Calculated properties

Calculations on the (11-20) surface of BaRhPd2Ga4 (space group R-3m) (6.4 Å film) with DFT-PBEsol yield a surface energy per unit area of 1.02 J/m².